{"formula": "Na5AgSb2S6", "sg": "Pm", "xc": "derived from a calculation of effective masses (r2SCAN on HSE06's structure, without spin-orbit coupling)", "heavier-to-lighter carrier mean effective mass ratio": 1.90}